Mg3Cd2Zn3S8 in Pm, Ga substituting for Mg (site 3 of 3), 1 in 6 by DFT-PBEsol → ΔE_sub 2.61 eV
InAl2BP4 in C2, Ga substituting for B, 1 in 6 by optB86b-vdW (remark: doubtful: it includes the strain energy of another functional's geometry) → ΔE_sub -2.03 eV
orthorhombic Sb2Te3 (antimony tritelluride) in Fdd2, lead-on-antimony substitution, 1 in 12 by r2SCAN+SOC (remark: doubtful: it includes the strain energy of another functional's geometry) → ΔE_sub -0.50 eV
Heusler FeCo2Ge in Fm-3m, chromium-on-iron substitution, 1 in 8 by r2SCAN+rVV10 (remark: doubtful: it includes the strain energy of another functional's geometry) → ΔE_sub 0.16 eV
InGaN2 in Cm, C substituting for N (site 8 of 8), 1 in 16 by DFT-PBEsol → ΔE_sub 3.23 eV
tetragonal Hf4NiAl in I422, gallium-on-aluminum substitution, 1 in 4 by PET-OMat-S (machine-learned potential) → ΔE_sub -0.37 eV
Ta2V3Mo in R-3m, Cr substituting for V, 1 in 12 by DFT (r2SCAN) → ΔE_sub 0.28 eV
tetragonal YPt6Ga in P4/mmm, copper-on-platinum substitution (next to 2 Ga, 8 Pt and 2 Y), 1 in 24 by PET-OMat-S (machine-learned potential) → ΔE_sub 0.30 eV
Zr3Mo3N4 in R32, W substituting for Zr, 1 in 12 by MACE-MPA-0 (machine-learned potential) → ΔE_sub 1.99 eV
Heusler NbCo2Al in Fm-3m, Fe substituting for Co, 1 in 16 by BEEF-vdW → ΔE_sub 0.22 eV
MoSi2-type Cr2Al, nickel-on-chromium substitution, 1 in 18 by SCAN+rVV10 (remark: doubtful: it includes the strain energy of another functional's geometry) → ΔE_sub -0.64 eV
stannite-type Cu2CdGeTe4, platinum-on-copper substitution, 1 in 8 by DFT (r2SCAN) → ΔE_sub 0.62 eV
chalcopyrite magnesium silicon diphosphide in I-42d, beryllium-on-magnesium substitution, 1 in 10 by hybrid DFT (HSE06) (remark: doubtful: it includes the strain energy of another functional's geometry) → ΔE_sub 0.89 eV
Mg2YAu2 in I4/mmm, Ag substituting for Au, 1 in 10 by optB88-vdW (remark: doubtful: the cell isn't fully relaxed) → ΔE_sub 1.08 eV
orthorhombic La2Pd4AuSb3 in C222, bismuth-on-antimony substitution (4-fold site), 1 in 9 by MS0 (remark: doubtful: it includes the strain energy of another functional's geometry) → ΔE_sub 0.67 eV
GaTaO4 in Cmmm, S substituting for O (next to 1 Ga and 2 Ta), 1 in 16 by WC (remark: doubtful: it includes the strain energy of another functional's geometry) → ΔE_sub 4.20 eV
tetragonal Ba2SrIn in P4/mmm, lanthanum-on-strontium substitution, 1 in 8 by DFT (r2SCAN) → ΔE_sub 1.14 eV
orthorhombic indium(II) sulfide in Pnnm, lead-on-sulfur substitution, 1 in 16 by SCAN+rVV10 (remark: doubtful: it includes the strain energy of another functional's geometry) → ΔE_sub 3.28 eV
LiNbO3-type ZnGeO3 in R3c, Ga substituting for Zn, 1 in 8 by AM05 (remark: doubtful: it includes the strain energy of another functional's geometry) → ΔE_sub 0.03 eV
tetragonal Ba3Fe2SnO9 in P4/mmm, chromium-on-iron substitution, 1 in 4 by DFT (r2SCAN) (remark: doubtful: the run may have ended in a false, metastable or unconverged electronic or spin state) → ΔE_sub -1.86 eV
tetragonal TaAs (tantalum monoarsenide) in I41md, beryllium-on-arsenic substitution, 1 in 18 by DFT (r2SCAN) → ΔE_sub 2.99 eV
SrGe2O5 in C2/c, Ga substituting for Ge (6-fold site), 1 in 8 by r2SCAN+D3(BJ) → ΔE_sub 1.31 eV
tetragonal Sr2MgAg in P4/mmm, zinc-on-magnesium substitution, 1 in 8 by DFT (r2SCAN) → ΔE_sub -0.16 eV
Zn2STe in R3m, Sb substituting for S (site 1 of 2), 1 in 8 by DFT (r2SCAN) → ΔE_sub 2.46 eV